trigonal HfSSe (P-3m1) | r2SCAN+rVV10 | volume: 24 Å³ per atom
AlNbO4 (P-4m2), at 20 GPa | PBEsol (remark: doubtful) | mean electron effective mass: 0.69 electron masses